DFT results

Q: What does DD-r2SCANH give for CaAu2SiS4 (space group I222) (in the SrAu2SiS4 lattice)?
A: The calculated minimum direct band gap is 2.993 eV.

Q: What does SCAN give for SrGeBr6 (space group Fm-3m)?
A: The cell volume per atom is 42 Å³ per atom.

Task: estimate the PET-OMat-S (machine-learned potential) result for Lu2TeS (space group R-3m).
Answer: lowest zone-center optical phonon frequency (negative if imaginary) 99.41 cm-1

Task: estimate the DFT (r2SCAN) result for BeCd3S4 (space group I-42m) (-1% uniaxial strain along [110]).
Answer: cell volume per atom 22 Å³ per atom

Q: What does WC give for Zr3Sb4 (space group I4/mmm)?
A: The density of electronic states g(E) within roughly 0.2 eV on either side of the Fermi level is 0.516 states/eV per atom.

Q: What does DFT-PBEsol give for TiAgGa (space group P6_3/mmc) (biaxially strained by +1% in the (0001) plane) (remark: doubtful)?
A: The E_strained − E_unstrained is 2.384 meV atom⁻¹.

Task: estimate the ωB97X result for H2Ca2O3 (space group P-3m1) (uniaxial strain ∥ [11-20]: +1.6%).
Answer: calculated minimum direct band gap 10.30 eV and median optical transition energy 16.89 eV

Task: estimate the r2SCAN+D3(BJ)+SOC result for Hf2Ge (space group I4/mcm) (+3% axial strain along [110] at fixed cross-section) (remark: doubtful).
Answer: E_strained − E_unstrained 13.45 meV atom⁻¹

Task: estimate the rVV10 result for C4H21NO6 (space group P2_1/m) (at 2 GPa).
Answer: lowest zone-center optical phonon frequency (negative if imaginary) 38.64 cm-1

Task: estimate the DFT (LDA) result for MnFe2Cd (space group P4/mmm) (remark: doubtful).
Answer: lowest zone-center optical phonon frequency (negative if imaginary) 139.3 cm-1

Q: What does PBEsol+DMFT give for Fe5Pt4Ni (space group Pmmm)?
A: The max. long-lived d moment (PM state) is 2.495 μ_B and the maximum short-time (τ = 0) d-shell moment is 2.756 μ_B.

Task: estimate the DFT-PBEsol result for Sr2Pt3AuGa4 (space group P-4m2) (biaxially strained by +2% in the (001) plane).
Answer: cell volume per atom 20 Å³ per atom

Task: estimate the PBEsol+D3(BJ) result for Ca2SnO4 (space group Pbam) (biaxially strained by +1.5% in the (010) plane).
Answer: average electron effective mass 0.36 mₑ

Q: What does DFT (r2SCAN) give for Cd2PbSe2Te (space group P3m1) (on the lattice of Cd2HgSe2Te)?
A: The average electron effective mass is 0.36 mₑ.

Q: What does optB88-vdW give for Y2Zr2Se7 (space group C2/m) (remark: doubtful)?
A: The average electron effective mass is 1.26 mₑ.

Task: estimate the EAM (force field) result for NiAg7 (space group I4/mmm).
Answer: cell volume per atom 16 Å³ per atom

Q: What does DFT (r2SCAN) give for Mn6NiAs2 (space group P-62m)?
A: The density of electronic states g(E) within roughly 0.2 eV on either side of the Fermi level is 0.756 states/eV per atom, the spin polarization near E_F is -48.01 % and the maximum local spin moment is 3.503 μ_B.

Task: estimate the CHGNet 0.3.0 (machine-learned potential) result for CoIn2SiO6 (space group R3).
Answer: G_H 40.42 GPa, Young's modulus (Voigt–Reuss–Hill average) 107.5 GPa, single-crystal elastic constant C11 234.7 GPa, single-crystal elastic constant C12 130.0 GPa, single-crystal elastic constant C13 58.30 GPa and single-crystal elastic constant C33 104.2 GPa

Task: estimate the PET-MAD-S 1.6 (machine-learned potential) result for MgSbF5 (space group Immm).
Answer: enthalpy of formation -2.9 eV/atom

Q: What does PBEsol+DMFT give for LiRuPb2O6 (space group I4/m)?
A: The calculated energy gap is 0.0 eV.

Task: estimate the DFT (r2SCAN) result for CaWS4 (space group P2/c).
Answer: calculated minimum direct band gap 0.908 eV

Q: What does GAM give for LiAgHgTaTe4 (space group P222)?
A: The calculated energy gap is 0.0 eV.

Task: estimate the DFT-PBEsol result for SeO3 (space group P6_322).
Answer: optical reflectivity at a wavelength of 589 nm 30.62 %, real part of the complex refractive index at 589 nm 2.815, k at 589 nm 1.294, real part of the complex refractive index at 193 nm 2.059 and k at 193 nm 1.657

Task: estimate the DFT-PBEsol result for LiNbS3 (space group Amm2).
Answer: enthalpy of formation -0.8 eV/atom